Computed values

V3P (space group Pm-3n) by PBEsol => DOS near EF (about ±0.4 eV) 0.800 states/eV per atom
Sr3Ag11 (space group C2/m), Hf incorporated on the Sr sublattice (16-fold site), 1-in-6 replacement by optPBE-vdW => DOS near EF (about ±0.4 eV) 0.417 states/eV per atom
LaCuO3 (space group Imma), neutral O self-interstitial, 40-site supercell by SOGGA => DOS near EF (about ±0.4 eV) 0.388 states/eV per atom
Mg3Zn2Sn (space group P4/mmm), neutral Mg antisite on the Sn site, 54-site supercell by HSE06 => DOS near EF (about ±0.4 eV) 0.311 states/eV per atom
Nb5W2Mo5 (space group C2/m), Ta incorporated on the Nb sublattice (next to 6 Mo, 6 Nb and 2 W), 1-in-15 replacement by r²SCAN+SOC => DOS near EF (about ±0.4 eV) 0.585 states/eV per atom
Hf2TiNbN4 (space group I-4m2) by r²SCAN => DOS near EF (about ±0.4 eV) 0.419 states/eV per atom
RhPd7 (space group Fm-3m) by HSE03 => DOS near EF (about ±0.4 eV) 1.318 states/eV per atom
RbPdCuF5 (space group Imma) by r²SCAN => DOS near EF (about ±0.4 eV) 0.173 states/eV per atom, spin polarization near EF -74.84 %, largest local spin magnetic moment μ_spin 0.740 μB
Ti3Ir2Ge3 (space group P-62m), neutral Ti-on-Ir antisite, 24-atom cell by PBEsol (remark: doubtful: the average over energy may be far from the value at the Fermi level itself, and can even change the other way) => DOS near EF (about ±0.4 eV) 0.695 states/eV per atom
NiAuIn4 (space group P4/mmm), neutral vacant Ni site, 24-site supercell by HSE06 => DOS near EF (about ±0.4 eV) 0.344 states/eV per atom
PtPd5As (space group P4/mmm) by r²SCAN => DOS near EF (about ±0.4 eV) 0.745 states/eV per atom
La4Te7 (space group Cmm2), Br substituting for Te (5-fold site), 1 in 21 by HSE06 => DOS near EF (about ±0.4 eV) 0.143 states/eV per atom
hexagonal niobium diboride, Al incorporated on the B sublattice, 6.25% Al substitution by HSE06 => DOS near EF (about ±0.4 eV) 0.268 states/eV per atom
Mn3FeCo4 (space group P4/mmm), neutral Co-on-Fe antisite, 32-atom cell by r²SCAN => DOS near EF (about ±0.4 eV) 0.600 states/eV per atom, spin polarization near EF 54.97 %, net magnetic moment of the simulation cell (spin only) 69.25 μB, largest local spin magnetic moment μ_spin 3.257 μB
Zr3TiVGe3 (space group P-31m), Sb incorporated on the Ge sublattice, 1-in-12 replacement by PBEsol => DOS near EF (about ±0.4 eV) 0.634 states/eV per atom
YAu8Al4 (space group C2/m), neutral interstitial H atom, 26-site supercell by PBEsol => DOS near EF (about ±0.4 eV) 0.321 states/eV per atom
HfN (space group P63/mmc) by r²SCAN => DOS near EF (about ±0.4 eV) 0.134 states/eV per atom
HfNbZn2 (space group P4/mmm), neutral vacant Hf site, 32-site supercell by mBEEF => DOS near EF (about ±0.4 eV) 0.672 states/eV per atom
AuIn2 (space group Fm-3m), Ti substituting for Au, 1 in 8 by r²SCAN => DOS near EF (about ±0.4 eV) 0.421 states/eV per atom
Ta3NbV6Si6 (space group Amm2), Pb incorporated on the vanadium sublattice (14-fold site), 8.33% Pb substitution by vdW-DF2 => DOS near EF (about ±0.4 eV) 0.807 states/eV per atom
6R-TaS2 (space group R3m) by HSE06+D3(BJ) => DOS near EF (about ±0.4 eV) 0.402 states/eV per atom
Hf4Zr3Ti (space group Pmn21), Na incorporated on the Zr sublattice (site 1 of 2), 1-in-12 replacement by r²SCAN => DOS near EF (about ±0.4 eV) 0.938 states/eV per atom
Y5Ag (space group P4/mmm) by vdW-DF3-opt1 => DOS near EF (about ±0.4 eV) 1.420 states/eV per atom
Y3TaPt12 (space group P4/mmm), neutral Ta antisite on the Y site (site 2 of 2), 32-site supercell by HISS => DOS near EF (about ±0.4 eV) 0.206 states/eV per atom